First-principles data

With OFR2, we obtain for a neutral hafnium vacancy (V_Hf) (site 1 of 2) in Hf2Zr2MoC5 in #160 (30-atom cell, chemical potentials of the pure elements) (remark: doubtful: it includes the strain energy of another functional's geometry) a defect formation energy of 9.27 eV. With r2SCAN+SOC, we obtain for a neutral tin vacancy (V_Sn) in Y2AgSn in #123 (32-atom cell, chemical potentials of the pure elements) a defect formation energy of 2.35 eV. With r2SCAN meta-GGA, we obtain for the (100) surface of WPtNi in I4mm (5.4 Å film) a surface formation energy of 2.57 J m⁻². Calculations on FePt2Ni in P4/mmm with r2SCAN meta-GGA yield a near-Fermi-level density of states (DOS, window half-width ≈ 0.4 eV) of 0.638 states/eV per atom, a degree of spin polarisation around EF of -57.32 % and a highest spin magnetic moment among all atomic sites of 3.498 μB.